According to DFT (PBEsol), Ag solute occupying a host-atom site in the Σ5 (310)/[001] symmetric tilt GB of fcc Cu (GB coverage of one Ag atom per 0.20 nm², uniaxial strain along the GB normal at 0 K with no lateral strain, 40-site bicrystal supercell, shortest dimension 3.6 Å, 12 Å between GBs, zero strain at the solute-free bicrystal length, positive in tension) has a σ$_{nn}$(ε = 0%) of -1.2 GPa, a σ$_{nn}$(ε = 3%) of 4.2 GPa, a σ$_{nn}$(ε = 6%) of 8.7 GPa, a σ$_{nn}$(ε = 9%) of 12.2 GPa, a σ$_{nn}$(ε = 12%) of 15.2 GPa and a σ$_{nn}$(ε = 15%) of 17.5 GPa.